{"compound": "BaRhPtIn2", "space_group": "P4/nmm", "method": "PET-OMat-S (machine-learned potential)", "cell volume per atom [Å³ per atom]": 24.8}
{"compound": "B2 Fe2 Nb1 Ta1", "space_group": "Amm2", "system": "point defect Ga_B (site 1 of 2), site fraction 1/10", "method": "OFR2", "N(E) within ~0.4 eV of EF [states/eV per atom]": 0.389, "degree of spin polarisation around EF [%]": -9.18, "net magnetic moment of the simulation cell (spin only) [μ_B]": 20.03, "largest atomic spin magnetic moment [μ_B]": 2.378}
{"compound": "Ti2CrCo", "space_group": "Fm-3m", "system": "Nb substituting for Ti, 1 in 16", "method": "DFT (PBEsol)", "substitution energy [eV]": 0.23}
{"compound": "S1 Te1 W1", "space_group": "Pmma", "system": "2D slab, N = 2 layers", "method": "HSE12", "CBM depth below vacuum [eV]": 3.55}